{"formula": "BaSrZr2O6", "sg": "P4/mmm", "xc": "PET-OMat-S (machine-learned potential)", "V/N [A^3/atom]": 15}
{"formula": "tetragonal lead tin titanium oxide (Pb2SnTiO6)", "sg": "P4mm, no. 99", "xc": "r2SCAN", "computed VBM–CBM gap [eV]": 2.0}
{"formula": "monoclinic rubidium cobalt niobium oxide (RbCoNb2O7)", "sg": "P2/c, no. 13", "xc": "PBE+U", "net spin moment [μ_B/atom]": 0.0}
{"formula": "orthorhombic yttrium scandium indium nitride (YSc6InN8)", "sg": "Cmmm, no. 65", "case": "biaxial ε_∥ = +4.5%, (001) plane", "xc": "PBE", "V/N [A^3/atom]": 13}
{"formula": "Ta2Nb4C3", "sg": "C2/m", "case": "C2/m order with 39% unlike pairs", "xc": "LDA", "V/N [A^3/atom]": 14}
{"formula": "monoclinic tin lead silicide (Sn6PbSi3)", "sg": "Cm, no. 8", "case": "-3% uniaxial strain parallel to [100]", "xc": "r2SCAN", "V/N [A^3/atom]": 30}
{"formula": "Si3CGe2", "sg": "Cm", "xc": "GFN1-xTB (tight binding)", "density of states within about 0.4 eV of the Fermi energy [states/eV per atom]": 0.135}
{"formula": "PtCo2Al6", "sg": "Immm", "xc": "PET-OMat-S (machine-learned potential)", "wavenumber of the lowest-lying optical phonon at the Brillouin zone centre (negative if imaginary) [cm-1]": 87.14}